Calculated properties

When rhombohedral As₂S₂Se [No. 166] is calculated with rVV10, the elastic constant C33 is 46.02 GPa, the elastic constant C44 is 22.43 GPa and the Poisson's ratio (Hill average) is 0.245. We ran DFT-HSE06 on monoclinic Cd₂MgBeTe₄ [No. 8] and found that its computed band gap is 2.22 eV. When cubic GaCuY₂ [No. 225] is calculated with PET-OMAD-S (machine-learned potential), the lowest optical phonon at the zone centre (negative if imaginary) is 72.86 cm⁻¹. When orthorhombic Sn₂Si₂CGe₃ [No. 38] is calculated with DFT (LDA) (remark: doubtful: the k-mesh, or the interpolation on it, may be too coarse), the density of states within about 0.2 eV of the Fermi level is 0.141 states/eV per atom.